We ran GGA-PBEsol on Ag3RhPt5 in Fmm2 and found that its atomic volume is 15.3 Å³/atom.